When the reaction Ru(C6H6)(tmm)(g) + H2(g) → Ru(s) + C6H6(g) + 2 C2H4(g) (tmm: trimethylenemethane) is calculated with ωB97M-V with measured sublimation enthalpies (remark: this method missed its lab check), the change in enthalpy on reaction, ΔH, at 298 K is -1.64 eV.
We ran ωB97M(2) with measured sublimation enthalpies on the reaction Mo(PhMe)2(g) + 6 CH3CH2OH(g) → Mo(s) + 6 CH3CHO(g) + 7 C2H4(g) (remark: the same calculation in ωB97M-V missed its lab check) and found that its change in enthalpy on reaction, ΔH, at 298 K is 6.17 eV.
We ran ωB97M(2) with measured sublimation enthalpies and rev-vdW-DF2's formation energy of the solid on the reaction NiCp(NO)(g) + 2 SiH3CH3(g) → NiSi2(s) + CpH(g) + 3/2 H2(g) + NO(g) + 2 CH4(g) (remark: the same calculation in ωB97M-V missed its lab check) and found that its change in enthalpy on reaction, ΔH, at 298 K is -0.54 eV.
When the reaction Ir(C2H4)2(acac)(g) + 3 (CH3)2NNH2(g) → Ir(s) + 3 CH3NCH2(g) + 2 C2H4(g) + 3 HCN(g) + 2 CO(g) + 13/2 H2(g) (acac: acetylacetonate) is calculated with ωB97M-V with measured sublimation enthalpies (remark: this method missed its lab check), the change in enthalpy on reaction, ΔH, at 298 K is 5.98 eV.
When the reaction Rh(CH2CHCHCH2)Cp(g) + 9 (CH3)2NNH2(g) → Rh(s) + 9 CH3NCH2(g) + 9 HCN(g) + 29/2 H2(g) is calculated with ωB97M-V with measured sublimation enthalpies (remark: this method missed its lab check), the change in enthalpy on reaction, ΔH, at 298 K is 10.86 eV.
We ran ωB97M-V with measured sublimation enthalpies and rev-vdW-DF2's formation energy of the solid on the reaction 3 Ir(CH2CHCH2)3(g) + 5 SiH3CH3(g) → Ir3Si5(s) + 9 CH3CHCH2(g) + 5/2 C2H4(g) + 11/2 H2(g) (remark: this method missed its lab check) and found that its change in enthalpy on reaction, ΔH, at 298 K is -7.27 eV.
We ran ωB97M(2) with measured sublimation enthalpies and rev-vdW-DF2's formation energy of the solid on the reaction Ni(acac)2(g) + 5 AlH3(N(CH3)3)(g) → NiAl3(s) + 2 AlH2(acac)(g) + 5 N(CH3)3(g) + 11/2 H2(g) (acac: acetylacetonate) (remark: the same calculation in ωB97M-V missed its lab check) and found that its change in enthalpy on reaction, ΔH, at 298 K is -3.30 eV.